At the B3LYP level, cubic BaSrZrTiO6 [F-43m] (remark: doubtful: it includes the strain energy of another functional's geometry) shows a ΔH_mix relative to Ba2ZrTiO6 (Fm-3m) and Sr2ZrTiO6 (Fm-3m) of 4.596 meV/atom.